Crystal	Space group	Case	Theory	Remark	Result
MgS(100) covered by Ag(100)	-	-	r²SCAN+rVV10	this method failed a lab check: work of separation	W_sep 0.679 J m⁻²
ErHf2Os3	P4/mmm	(001) surface	r2SCAN	-	E_vac − EF 2.4 eV